First-principles data

monoclinic HfO₂ in #14, Nᵢ-Ti_Hf associate, charge +2, spin 1/2, about C1 symmetry, nucleus: Ti with 7 O at 1.88 to 2.22 Å and 1 N at 2.59 Å, part of the defect, 2.59 Å from the atom with the most spin
functional: PBEsol on HSE06 geometries
remark: transition-metal guests' couplings missed their lab check
isotropic hyperfine parameter a for ⁴⁷Ti: -3.04 MHz
⁴⁷Ti anisotropic hyperfine coupling b (A∥ = a + 2b): -0.41 MHz

antiferrodistortive TiSrO₃, Pt_Ti, charge -1, spin 1/2, about C1 symmetry, nucleus: Ti with 6 O at 1.81 to 2.06 Å, 3.94 Å from the atom with the most spin
functional: r²SCAN on HSE06 geometries
remark: hardly checked against measurements for such a metal; some of the distortion may be the host's own; in a test radical the isotropic part was over 25% off the all-electron value
isotropic hyperfine parameter a for ⁴⁷Ti: -8.98 MHz
⁴⁷Ti anisotropic hyperfine coupling b (A∥ = a + 2b): -1.93 MHz